Task: estimate the r2SCAN+rVV10 with HSE06 band edges result for Mo2N (001) deposited on OsAs2 (101) (remark: this method failed a lab check: a barrier's change between two metals on one substrate).
Answer: electron barrier 0.74 eV and hole barrier 0.52 eV

Task: estimate the HSE06 result for Ti→W substitution at the TiC(111)∥4H-SiC(0001) interface (3.05 × 10¹⁴ atoms per square centimeter) (remark: the cell has a built-in field; an idealized interface; the same calculation in r2SCAN failed its lab check on Si and Ge).
Answer: electron barrier 1.20 eV and hole barrier 1.94 eV

Q: What does r2SCAN with hybrid band edges give for GaN covered by a-Al0.9Sn0.1O1.55 (remark: a learned potential made the glass; this method failed a lab check: barrier for electrons)?
A: The electron barrier is 1.262 eV.

Task: estimate the r2SCAN+rVV10 with HSE06 band edges result for Th (110) deposited on LuNiSb (110) (remark: this method failed a lab check: a barrier's change between two metals on one substrate).
Answer: electron barrier 0.22 eV and hole barrier 0.13 eV

Q: What does r2SCAN+rVV10 with HSE06 band edges give for monoclinic MoO2 (10-1) deposited on BaSiN2 (010) (remark: this method failed a lab check: a barrier's change between two metals on one substrate)?
A: The electron barrier is 3.72 eV and the hole barrier is 0.42 eV.

Q: What does r2SCAN+rVV10 with HSE06 band edges give for Pmmn Ag3Sn(100) on F-43m InSb(110) (remark: this method failed a lab check: a barrier's change between two metals on one substrate)?
A: The electron barrier is -0.17 eV and the hole barrier is 0.26 eV.

Task: estimate the r2SCAN result for B_(Ge,Si) at the Ti5Si3(0001)/Si0.5Ge0.5(111) interface (1.88 × 10¹⁴ atoms per square centimeter) (remark: another sort of site lies lower; an idealized interface; this method failed its lab check).
Answer: electron barrier 0.43 eV and hole barrier 0.17 eV

Task: estimate the r2SCAN+rVV10 with HSE06 band edges result for LaMg2 (110) deposited on La2SiO5 (10-1) (remark: this method failed a lab check: a barrier's change between two metals on one substrate).
Answer: electron barrier 1.44 eV and hole barrier 4.81 eV